Computed values

We ran rev-vdW-DF2 on PuPt2 in Fd-3m and found that its net magnetic moment is 1.70 μB per atom.